| Formula | Space group | Method | Remark | Formation energy [eV per atom] |
|---|---|---|---|---|
| ScRhPt2 | P4/mmm | DFT (LDA) | - | -0.95 |
| Mo1 S2 Te2 Ti1 | No. 187 | hybrid DFT (HSE06) | doubtful: it includes the strain energy of another functional's geometry | -0.79 |